* cubic barium aluminum niobate (Ba2AlNbO6) [Fm-3m, cubic]: PET-OMat-S (machine-learned potential) Voigt–Reuss–Hill shear modulus 89.50 GPa, isotropic Young's modulus in the Voigt–Reuss–Hill (VRH) scheme 225.9 GPa, stiffness matrix element C11 236.8 GPa, stiffness matrix element C12 118.7 GPa, stiffness matrix element C44 118.2 GPa, frequency of the highest optical mode at Γ in the computed cell 723.3 1/cm
* rhombohedral In5Al2Sb7 [R3m, rhombohedral]: PBEsol Voigt–Reuss–Hill shear modulus 22.47 GPa, isotropic Young's modulus in the Voigt–Reuss–Hill (VRH) scheme 57.82 GPa, stiffness matrix element C11 78.99 GPa, stiffness matrix element C12 30.57 GPa, stiffness matrix element C13 25.58 GPa, stiffness matrix element C33 84.53 GPa
* cubic MgHfIrIn [F-43m, cubic]: PET-OMAD-S (machine-learned potential) Voigt–Reuss–Hill shear modulus 41.21 GPa, isotropic Young's modulus in the Voigt–Reuss–Hill (VRH) scheme 112.7 GPa, stiffness matrix element C11 157.6 GPa, stiffness matrix element C12 134.0 GPa, stiffness matrix element C44 88.56 GPa, Poisson's ratio (Voigt–Reuss–Hill average) 0.368
* monoclinic Ru2Ni [C2/c, monoclinic]: PET-OMat-S (machine-learned potential) Voigt–Reuss–Hill shear modulus 115.3 GPa, isotropic Young's modulus in the Voigt–Reuss–Hill (VRH) scheme 301.4 GPa, Poisson's ratio (Voigt–Reuss–Hill average) 0.307, polycrystalline P-wave velocity 6.062 km/s, S-wave velocity of the polycrystalline material 3.200 km/s, elastic Debye temperature θD 455.1 K
* orthorhombic AgCu2AsSe4 [Pmn21, orthorhombic]: r²SCAN Voigt–Reuss–Hill shear modulus 21.38 GPa, isotropic Young's modulus in the Voigt–Reuss–Hill (VRH) scheme 57.43 GPa, Poisson's ratio (Voigt–Reuss–Hill average) 0.343, polycrystalline P-wave velocity 3.962 km/s, S-wave velocity of the polycrystalline material 1.936 km/s, elastic Debye temperature θD 228.4 K
* CaZrSb [P4/nmm]: PET-OMat-S (machine-learned potential) Voigt–Reuss–Hill shear modulus 31.90 GPa, isotropic Young's modulus in the Voigt–Reuss–Hill (VRH) scheme 80.75 GPa, stiffness matrix element C11 94.61 GPa, stiffness matrix element C12 51.56 GPa, stiffness matrix element C13 32.11 GPa, stiffness matrix element C33 97.04 GPa
* tetragonal Au2Cu3 [I4/mmm, tetragonal]: HSE06 (remark: doubtful: the cell is unstable against strain in DFT) Voigt–Reuss–Hill shear modulus 24.87 GPa, isotropic Young's modulus in the Voigt–Reuss–Hill (VRH) scheme 70.27 GPa, stiffness matrix element C11 136.2 GPa, stiffness matrix element C12 135.2 GPa, stiffness matrix element C13 125.9 GPa, stiffness matrix element C33 166.2 GPa
* Ta10ZrV [C2/m]: PET-OMat-S (machine-learned potential) Voigt–Reuss–Hill shear modulus 28.71 GPa, isotropic Young's modulus in the Voigt–Reuss–Hill (VRH) scheme 81.56 GPa, frequency of the highest optical mode at Γ in the computed cell 182.9 1/cm, energy of mixing ΔE_mix (reference states: Ta5V and Ta5Zr, both in space group Cmmm) 16.70 meV per atom, Poisson's ratio (Voigt–Reuss–Hill average) 0.420, polycrystalline P-wave velocity 3.752 km/s